Within r²SCAN, SnGeSi$_{2}$S$_{8}$ (space group P3, trigonal) is found to have a formation energy from the elements of -0.3 eV per atom.